Simulation summary

crystal  system  theory  remark  O 1s BE shift (initial state only) vs. mean O BE of the defect-free film [eV]  initial-state chemical shift of the O 1s XPS binding energy from the same atom's defect-free value [eV]
low-density amorphous InGaZnO₄ (5.24 g/cm³)  O atom (bonded to 1 In and 2 Ga; 3.12 Å from the defect) at an O vacancy (charge +2; the missing O was bonded to 2 In and 1 Ga; nearest metals In at 2.4 Å, Ga at 2.5 Å, In at 2.6 Å, Ga at 3.2 Å and In at 3.4 Å)  r2SCAN meta-GGA  not checked against measurements; a learned potential made the glass; without the cell's charged background, about 0.2 eV higher per unit of positive charge; with the core hole its sign may differ  1.18  0.78